Task: estimate the r2SCAN meta-GGA result for a (1 0 0) slab of ScNb2Si2 (P4/mbm) (10.3 Å thick).
Answer: E_surf 2.67 J/m^2

Q: What does HISS give for the (100) surface of Sr4CaS5 (I4/mmm) (4.2 Å film)?
A: The calculated band-gap energy is 3.94 eV.

Q: What does vdW-DF-cx give for Ag2Au6InSb (C2)?
A: The calculated band-gap energy is 0.00 eV.

Task: estimate the HSE06 hybrid DFT result for the neutral Al vacancy (V_Al) (site 2 of 2) in Ga4Al2PAs5 (Pm) (24-atom supercell, elemental reference states) (remark: doubtful: it includes the strain energy of another functional's geometry).
Answer: formation energy E_f 4.80 eV